At the r²SCAN level, AgZnInSe₃ (space group Cm) shows a density ρ of 5.55 g cm⁻³, an energy relative to competing phases of 19 meV/atom and a cohesive energy of the solid of 3.01 eV atom⁻¹.
At the r2SCAN+U level, a (111)-oriented surface of LuCuO₃ (space group Pnma) shows a specific surface energy of 1.47 J m⁻².
At the HSE level, Cd₂SiS₄ (space group I-4) shows a calculated band-gap energy of 3.07 eV.
At the the study of a defect (r2SCAN+rVV10, along one configuration coordinate) level, substitutional cadmium on the boron site in h-BN shows a FWHM of the defect emission band at 300 K of 0.57 eV and a HR factor of the defect of 3.1.
At the the study of doping limits (r2SCAN, against HSE06's band edges) level, K₃V₅O₁₄ (space group P31m) shows an n-type doping limit below the CBM of 0.03 eV.
According to r2SCANh, AcTe (space group Fm-3m) has a net magnetization of 0.00 μB/atom.
At the py-sc-fermi, on r2SCAN's energies with HSE06's band edges level, Co2Si-type Sr₂Ge shows a log10 of the free electron concentration in cm⁻³ at 300 K of 19.8, a depth of the electron chemical potential below the bottom of the conduction band at 300 K of -0.15 eV and a common logarithm of the dissolved donor density ND in atoms per cubic centimetre of 19.8.
At the HSE level, Ba₂AuInO₄ (space group P4/mmm) shows a calculated band-gap energy of 2.68 eV.
At the r2SCAN+U ΔSCF, scaled to measurement level, RbLuO₂ (space group R-3m) shows an estimated energy of the first Ce³⁺ 4f–5d absorption band of 2.12 eV.
According to r²SCAN, a (21-30)-oriented surface of LuInO₃ (space group P6₃cm) has a specific surface energy of 1.14 J m⁻².
At the r²SCAN level, FeNi8 (space group C2/m) shows an enthalpy of formation of -0.05 eV atom⁻¹.
According to a search for surface states (r2SCAN), CuPtSbS₃ (space group P2₁2₁2₁) has a surface band gap (semilocal DFT) of 0.94 eV.
At the r²SCAN level, a (131)-oriented surface of Nb₂RuIr₃ (space group Cmmm) shows a work function φ of 4.96 eV.
According to Boltzmann equation in r2SCAN, half-Heusler MgNiSb (space group F-43m) (temperature: 300) (remark: without scattering by electrons; metallic, and in good metals electrons carry most of the heat; the lattice part leaves out scattering by electrons, so may be too high) has a r2SCAN BTE lattice thermal conductivity at 300 K, averaged over x, y and z of 7.60 W m⁻¹ K⁻¹, a 300 K lattice thermal conductivity (LTC) in the lowest-κ direction from r2SCAN Boltzmann transport calculations of 7.60 W m⁻¹ K⁻¹ and a κL,max/κL,min at 300 K (r2SCAN, BTE) of 1.00.
At the r2SCAN+rVV10 level, Hg₂GeTe₄ (space group I-4) shows a density ρ of 7.17 g cm⁻³, an energy relative to competing phases of -17 meV/atom and a cohesive energy of the solid of 2.35 eV atom⁻¹.
At the r2SCAN+rVV10 level, Tl₂CaSe₂ (space group R-3m) shows a modulus of rigidity (G) of 17 GPa and an elastic modulus (E) of 42 GPa.